Relaxed structures from a DFT study of Co(tmeda)Cl2 adsorbed on Co/Si-terminated CoSi(100) precovered with 2.6 N(CH3)2 per nm²

They can include metastable forms and reference structures, such as a clean host or a free molecule. Learned potentials proposed many of the starting structures, and made any amorphous part.

A slab (C14Cl2Co65H40N6Si64, net moment 1.3 μB), relaxed in rev-vdW-DF2 with the first 64 atoms held:
191
Lattice="12.4992 0 0 0 12.4992 0 0 0 30" pbc="T T F"
Co 0 2.219 6
Co 6.25 2.219 6
Co 3.125 5.344 6
Co 9.374 5.344 6
Co 0 8.469 6
Co 6.25 8.469 6
Co 3.125 11.594 6
Co 9.374 11.594 6
Si 0.983 0 6.055
Si 7.232 0 6.055
Si 4.107 3.125 6.055
Si 10.357 3.125 6.055
Si 0.983 6.25 6.055
Si 7.232 6.25 6.055
Si 4.107 9.374 6.055
Si 10.357 9.374 6.055
Si 4.687 0.58 6.874
Si 10.937 0.58 6.874
Co 2.468 1.562 6.929
Co 8.718 1.562 6.929
Si 1.562 3.704 6.874
Si 7.812 3.704 6.874
Co 5.593 4.687 6.929
Co 11.842 4.687 6.929
Si 4.687 6.829 6.874
Si 10.937 6.829 6.874
Co 2.468 7.812 6.929
Co 8.718 7.812 6.929
Si 1.562 9.954 6.874
Si 7.812 9.954 6.874
Co 5.593 10.937 6.929
Co 11.842 10.937 6.929
Co 4.687 2.468 8.21
Co 10.937 2.468 8.21
Co 1.562 5.593 8.21
Co 7.812 5.593 8.21
Co 4.687 8.718 8.21
Co 10.937 8.718 8.21
Co 1.562 11.842 8.21
Co 7.812 11.842 8.21
Si 0.58 1.562 8.264
Si 6.829 1.562 8.264
Si 3.704 4.687 8.264
Si 9.954 4.687 8.264
Si 0.58 7.812 8.264
Si 6.829 7.812 8.264
Si 3.704 10.937 8.264
Si 9.954 10.937 8.264
Co 5.344 0 9.139
Co 11.594 0 9.139
Si 3.125 0.983 9.084
Si 9.374 0.983 9.084
Co 2.219 3.125 9.139
Co 8.469 3.125 9.139
Si 0 4.107 9.084
Si 6.25 4.107 9.084
Co 5.344 6.25 9.139
Co 11.594 6.25 9.139
Si 3.125 7.232 9.084
Si 9.374 7.232 9.084
Co 2.219 9.374 9.139
Co 8.469 9.374 9.139
Si 0 10.357 9.084
Si 6.25 10.357 9.084
Co 0.017 2.219 10.423
Co 6.256 2.206 10.422
Co 3.137 5.344 10.421
Co 9.399 5.34 10.398
Co 0.023 8.474 10.414
Co 6.259 8.476 10.447
Co 3.142 11.61 10.444
Co 9.383 11.579 10.42
Si 0.981 0.002 10.485
Si 4.107 3.127 10.482
Si 10.37 3.104 10.476
Si 0.99 6.239 10.482
Si 7.238 6.248 10.458
Si 4.109 9.391 10.508
Si 10.367 9.373 10.474
Si 7.237 12.483 10.495
Si 4.711 0.569 11.338
Si 10.935 0.559 11.326
Co 8.735 1.522 11.291
Si 1.572 3.684 11.318
Si 7.818 3.676 11.263
Co 5.592 4.683 11.314
Co 11.87 4.652 11.322
Si 4.686 6.811 11.331
Si 10.966 6.818 11.282
Co 2.473 7.802 11.329
Co 8.742 7.795 11.304
Si 1.566 9.933 11.344
Co 11.846 10.926 11.309
Co 2.45 1.576 11.351
Si 7.819 9.934 11.356
Co 5.599 10.943 11.385
Co 7.861 5.585 12.54
Co 4.708 2.495 12.597
Co 10.983 2.481 12.595
Co 1.573 5.553 12.596
Co 4.666 8.696 12.633
Co 10.995 8.741 12.591
Co 1.563 11.842 12.599
Co 7.863 11.861 12.629
Si 9.963 4.654 12.702
Si 6.841 7.72 12.729
Si 6.839 1.523 12.799
Si 3.708 4.656 12.814
Si 0.589 7.76 12.761
Si 9.945 10.867 12.776
Si 0.587 1.517 12.881
Si 3.698 10.884 12.877
Si 3.189 0.901 13.409
Co 8.461 3.074 13.359
Si 6.357 4.017 13.406
Co 11.561 6.196 13.443
Si 9.496 7.117 13.409
Co 5.347 6.134 13.533
Si 3.159 7.152 13.48
Co 8.503 9.183 13.517
Co 2.166 9.256 13.548
Si 6.288 10.367 13.544
Co 11.555 12.402 13.481
Si 9.443 0.955 13.563
Si 0.037 4.045 13.586
Si 0.017 10.332 13.562
Co 5.323 12.459 13.606
Co 2.24 3.015 13.657
Co 6.344 8.522 14.778
N 10.367 0.372 15.098
N 11.872 4.953 15.09
N 0.885 9.813 15.118
H 9.935 4.063 15.248
H 12.267 8.037 15.326
H 9.25 11.087 15.313
H 11.367 2.197 15.413
H 1.806 11.698 15.371
N 2.35 3.174 15.503
H 1.226 5.894 15.512
H 7.677 0.786 15.632
H 6.53 2.149 15.603
H 3.303 5.059 15.572
H 4.2 10.651 15.614
Cl 6.086 6.233 15.674
N 5.644 0.233 15.798
H 3.263 8.555 15.845
Cl 8.387 8.813 15.757
H 1.234 1.443 15.912
H 4.234 1.779 15.899
C 10.658 4.629 15.858
C 9.854 11.769 15.917
C 10.916 1.388 15.995
C 0.336 5.528 16.038
C 0.253 8.793 15.959
C 1.336 10.915 15.981
H 6.847 11.017 16.044
C 6.748 1.176 16.062
C 3.209 4.135 16.162
H 10.172 5.564 16.186
H 3.571 0.172 16.254
H 4.245 3.755 16.283
C 4.436 0.828 16.398
C 1.646 2.317 16.432
H 10.687 11.195 16.357
C 4.791 10.516 16.536
H 0.477 11.357 16.522
C 5.97 11.475 16.523
H 11.685 0.933 16.641
H 10.12 1.8 16.646
H 12.357 6.362 16.572
H 1.006 8.308 16.601
N 5.161 9.09 16.599
H 11.977 9.247 16.605
C 3.896 8.337 16.719
H 2.05 10.538 16.727
H 9.233 12.157 16.747
H 10.914 4.031 16.751
H 0.627 4.783 16.796
H 4.108 7.262 16.751
H 0.802 2.847 16.921
H 6.875 1.315 17.154
H 2.836 4.393 17.171
H 2.303 1.972 17.254
H 4.135 10.747 17.402
H 4.587 0.997 17.485
H 3.365 8.638 17.645
H 6.255 11.744 17.562
C 5.947 8.832 17.828
H 6.884 9.399 17.811
H 6.186 7.764 17.88
H 5.354 9.122 18.718
